Cu(111) with 4.6×10¹⁴ F/cm² on its terrace, etch step *CuF + *F → CuF2(g) (the Cu is an adatom, and takes F from the terrace), 0.88 nm^2 surface supercell / RPBE//r²SCAN+rVV10 (remark: not checked against measurements; the open-shell product is less sure) / energy of reaction with the products at infinite separation: 1.25 eV / E_des(product): 1.82 eV
β-trisilicon tetranitride, complex formed by C substituting for Si and O substituting for N, charge state +1, at the N site with 3 Si neighbors at 1.73 Å / DFT (r2SCAN) / ⟨q_Bader⟩ over 2 Si atoms at 3.5 Å from the defect centre: 3.07 e / ⟨q_Bader⟩ over 2 N atoms at 3.7 Å from the defect centre: -2.31 e / N Bader charge (one atom, 3.9 Å from the defect center): -2.32 e
Si(111), with one H on each top Si atom, after adsorbing 1.7 HF per nm², removal of one surface atom as SiF2(g), 1.15 nm² cell / rev-vdW-DF2//r²SCAN+rVV10 (remark: not checked against measurements; a rebuilt layer, which a real surface needn't reach; an upper bound) / ΔE_removal at the most favorable site found, with any ligands drawn from the surface: 1.52 eV
a-Al2O3 (7.2 OH/nm²), tricarbonyl(trimethylenemethane)ruthenium adsorbed on a full inhibitor layer of butylphosphonic acid (bound by BuPO3H2 + OH* → PC4H10O3* + H2O; 5.4 per nm²), less one molecule per cell,, simulation cell cross-section 1.11 nm² / transition-state theory on rev-vdW-DF2//r²SCAN+rVV10 (remark: not checked against measurements; one patch of a glass that a learned potential made; the reference layer relaxed to a lower form; the slab has a lower form; with estimated vibrations) / log10 of the rate constant for non-dissociative desorption in s⁻¹ at 150 °C: 12.5
gas-phase dissociation SnCl2(OiPr)⁻ → SnCl(OiPr)⁻ + Cl / ωB97M-V//ωB97X-D3(BJ) (remark: not checked against measurements) / ΔE_diss(0 K): 4.55 eV
amorphous InGaZnO4 quenched at 3 K/ps, Ga atom (with a share of the trapped electrons; neighbours O at 1.86, 1.89 and 1.92 Å; nearest metal Zn at 2.69 Å; 1.62 Å from the defect) at an O vacancy (charge 0; the missing O was bonded to 1 Ga and 3 Zn; nearest metals Ga at 1.6 Å, Zn at 1.8 Å, Zn at 1.8 Å, Zn at 3.1 Å and Ga at 3.4 Å) / DFT (r2SCAN) (remark: a learned potential made the glass) / change in atomic-sphere s occupancy Δns (same atom, with the defect minus without): 0.07
Al1 Hf1 Pt1 in P-62c, #190, r2SCAN-relaxed structure / LAK + Boltzmann transport with a constant mean free path (remark: the same calculation in r2SCAN missed its lab check; so anisotropic that a polycrystal's value can lie far from the mean) / nH(295 K) from the magnitude of the mean Hall coefficient: 0.621 ×10²² cm⁻³ / ratio of Hall mobility to mean free path (in nm) at 295 K: 3.53 cm²/Vs
Li8 Pb3 in R-3m, #166, r2SCAN-relaxed structure / r²SCAN + Boltzmann transport with a constant mean free path (remark: this method missed its lab check; the bands' parts of the mean Hall coefficient nearly cancel, so unequal scattering could change even its sign; so anisotropic that a polycrystal's value can lie far from the mean) / nH(295 K) from the magnitude of the mean Hall coefficient: 4.96 ×10²² cm⁻³ / ratio of Hall mobility to mean free path (in nm) at 295 K: 0.510 cm²/Vs
amorphous Si2N2O with surface coverages of 1.7 nm⁻² for NH2, 3.4 nm⁻² for OH and 3.4 nm⁻² for NH, reaction O-H* + SiH4 → O-SiH3* + H2, simulation cell cross-section 1.18 nm² / ωB97M-V//r²SCAN+rVV10 (remark: r2SCAN+rVV10 missed its lab check on barriers; its edge-sharing tetrahedra may be unusually reactive; one patch of a glass that a learned potential made; the slab has a lower form) / reaction barrier from the adsorbed state: 1.54 eV / apparent activation energy relative to the separated reactants: 1.20 eV
clean W(110) surface, reaction Hf(NMe2)4 → C8H23HfN4* + H* (by C-H scission; Hf(NMe2)4 = tetrakis(dimethylamido)hafnium) at a full inhibitor layer of benzaldehyde (bound by benzaldehyde → C7H5O* + ½ H2; 2.0 per nm²), in-plane cell area 1.48 nm², pressure of the gas 10 Pa / transition-state theory on r²SCAN+rVV10 (remark: not checked against measurements; with estimated vibrations) / Arrhenius activation energy of the reaction from the adsorbed state at 250 °C: 0.52 eV / log10 of the forward prefactor in s⁻¹ at 250 °C, with the adsorbed state as the initial state: 13.1 / log10 of the surface reaction rate constant relative to the adsorbed state, k in s⁻¹, T = 250 °C: 8.1 / log10 of the backward rate constant (s⁻¹) at 250 °C: 3.2 / decadic logarithm of the reaction probability per incident molecule at 250 °C: -5.6
a free-standing (100) film of 8 cation layers cut from polar orthorhombic (Pmn21) HfO2, indexed on a 3.4 × 5.1 × 3.8 Å cell, bare / r²SCAN+rVV10 (remark: not checked against measurements) / cation interlayer distance d_1,2, counted from the surface and averaged over the two sides of the slab: 1.338 angstrom / cation interlayer distance d_2,3, counted from the surface and averaged over the two sides of the slab: 1.938 angstrom / cation interlayer distance d_3,4, counted from the surface and averaged over the two sides of the slab: 1.567 angstrom / cation interlayer distance d_4,5, counted from the surface and averaged over the two sides of the slab: 1.816 angstrom
BN(a) → B(a) + N(a) dissociation step on the Si-terminated (112) facet of tetragonal MoSi2 / RPBE//rev-vdW-DF2 (remark: the surface itself rearranges) / activation energy from the adsorbed reactant: 1.42 eV
the reaction cyclo[CCH2CH2CHCHCH2CH2CH]* → cyclo[CCCH2CH2CHCHCH2CH2]* + H* on Ru(0001) / harmonic transition-state theory on rev-vdW-DF2 (remark: this method missed its lab check on barriers) / log10 of the forward rate coefficient in s⁻¹ at 200 °C: 13.0 / log10 of the forward rate coefficient in s⁻¹ at 300 °C: 13.1 / log10 of the forward rate coefficient in s⁻¹ at 400 °C: 13.1 / log10 of the reverse rate coefficient in s⁻¹ per surface site at 300 °C, for unit coverages of the reacting species: 7.4
cubic indium monophosphide in F-43m, #216, Gd substituting for In, defect conc. 1E20/cm³, charge 0 / PBEsol (partly with r²SCAN force constants) + T-matrix and Boltzmann transport (remark: the same calculation in r2SCAN missed its lab check) / decrease in the lattice contribution to the thermal conductivity at 300 K: 62 % / excess thermal resistivity at 300 K: 32 m K/kW
hafnium zirconate in Pc, #7, Ge interstitial migration, an ordered alloy, path: the lowest for long-range travel along one line, charge +4 / DFT-PBEsol (remark: a rival form or path lies close; not checked against measurements) / lowest principal component of the activation elastic dipole tensor, transition state minus the orientation average of the ground state (positive if the crystal expands): -14.1 eV / intermediate principal value of the saddle-point elastic dipole tensor relative to the orientation-averaged ground state (positive = expansive): -3.9 eV / largest principal value of the saddle-point elastic dipole tensor relative to the orientationally averaged ground-state dipole tensor (positive for lattice expansion): 7.9 eV
aqueous reaction CH3COOH + Ga(OH)2(NHGa(OH)2(H2O))(H2O) → Ga(OH)2(OC(O)(CH3))(H2O) + Ga(OH)2(NH2)(H2O), 1 M undissociated species in pure water, implicit solvent only / ωB97M-V/C-PCM//B3LYP-D4 (remark: checked against only a few measurements) / change in Gibbs energy on reaction at 25 °C: -23.4 kJ mol⁻¹